First-principles data

Cd on a lattice site in fcc iron [Fm-3m] (1 of 27 replaced) was studied in r2SCAN+rVV10, where its near-Fermi-level density of states (DOS, window half-width ≈ 0.4 eV) equals 0.842 states/eV per atom, its spin polarization near the Fermi level equals -68.61 %, its total spin magnetic moment of the cell equals 73.42 μB and its maximum local spin moment equals 2.948 μB.
Cs2LiCrBr6 [P-3m1] was studied in PBEsol+DMFT, where its largest screened d-shell local moment in the paramagnetic phase equals 3.161 μB and its instantaneous d-shell moment (maximum over sites) equals 3.331 μB.
Within hybrid DFT (HSE06), Cu<sub>2</sub>Ga<sub>2</sub>SSe<sub>4</sub>Zn [Cm] is found to have a 50th-percentile optical transition energy of 5.878 eV.
Within vdW-DF-cx, a Sn substitutional on Al in Al<sub>2</sub>Au<sub>4</sub>CaSc [R-3m] (1 of 8 replaced) (remark: doubtful: it includes the strain energy of another functional's geometry) is found to have a substitutional energy of 0.2 eV.
Within r2SCAN+rVV10, a neutral W vacancy in WNi2 [P6/mmm] (36-atom cell) is found to have a near-Fermi-level density of states (DOS, window half-width ≈ 0.4 eV) of 1.059 states/eV per atom.
A thin (110)-oriented layer of Cs<sub>2</sub>F<sub>6</sub>RbSc (ca. 13 Å thick, in the ordered crystal's own setting, outermost F sites occupied by H) was studied in HISS+SOC, where its E<sub>vac</sub> − E<sub>CBM</sub> equals 1.2 eV.
A (110) slab of GaRu<sub>2</sub>W [P4/mmm] (t<sub>film</sub> = 8.4 Å) was studied in optB88-vdW, where its workfunction equals 5.0 eV.
A (110) slab of O<sub>6</sub>SnTa<sub>2</sub> [C2/m] (t<sub>film</sub> = 10.6 Å) was studied in HISS+SOC (remark: doubtful: the cells may differ in a second way, such as a distortion that only some of them made, so their differences needn't come from the stated change), where its computed band gap E<sub>g</sub> equals 4.2 eV.
Within OFR2, a neutral Pd vacancy defect in In<sub>3</sub>Pd<sub>2</sub>Sc<sub>3</sub> [P-62m] (cell size N<sub>atoms</sub> = 24) is found to have a near-Fermi-level density of states (DOS, window half-width ≈ 0.4 eV) of 0.631 states/eV per atom.
Within DFT (PBEsol), Co<sub>4</sub>Ga<sub>3</sub>Ge [P4/mmm] is found to have an a-axis lattice constant of 2.842 Å, a unit-cell parameter c of 11.47 Å, a volumetric mass density of 9.281 g/cm3, a mean distance to the closest neighbouring atom of 2.454 Å and a minimum distance between any two atoms of 2.444 Å.
Within DFT (PBEsol), the neutral F interstitial in Ge<sub>2</sub>Sn [Pmm2] (supercell of 24 atoms, under tin-rich conditions) is found to have an E<sub>f</sub> of -2.3 eV.
Within DFT (PBEsol), a neutral Fe-on-Mn antisite (site 2 of 2) in FeMn<sub>3</sub>Ni<sub>12</sub> [Cmmm] (32-atom host supercell, chemical potentials taken from the elemental phases) is found to have an E<sub>f</sub> of 0.0 eV.
Cl substituting for S (next to 1 Ag, 1 Sc and 2 Sn) in ScAgSnS4 [Imma] (1 in 16) was studied in hybrid DFT (HSE06) (remark: doubtful: it includes the strain energy of another functional's geometry), where its substitutional energy equals -0.3 eV.
Within HSEsol, a neutral La vacancy defect (14-fold site) in Ag<sub>2</sub>La<sub>5</sub>Sn [I4/mcm] (cell size N<sub>atoms</sub> = 32) is found to have a near-Fermi-level density of states (DOS, window half-width ≈ 0.4 eV) of 0.994 states/eV per atom.
The (100) surface of VNbO4 [P-421m] (7.0 Å film) was studied in PET-OMat-S (machine-learned potential), where its γ<sub>surf</sub> equals 0.9 J/m^2.
Within HISS, a (001) slab of low-temperature orthorhombic sodium cyanide [Pmmn] (t<sub>film</sub> = 9.7 Å) is found to have a computed band gap E<sub>g</sub> of 7.0 eV.